## K₂SeBr₆ (Fm3̄m), +0.5% uniaxial strain parallel to [110]
PBE results
remark: doubtful
average electron effective mass: 0.39 m_e

## α-MgSO₄, -1.5% (001) biaxial strain, out-of-plane dimension fixed
rev-vdW-DF2 results
theoretical min. direct gap: 6.022 eV

## CeB6 (Pm-3m)
WC results
largest local magnetic moment (spin contribution): 0.525 Bohr magnetons
experiment: ordered moment = 0.7 μB (CaB6 type, for Ce, 1.3 K)

## SnSi5C2 (Cm), +3% biaxial strain in the (001) plane, other dimensions held
r2SCAN results
remark: doubtful
strain energy per atom: 25.16 meV atom⁻¹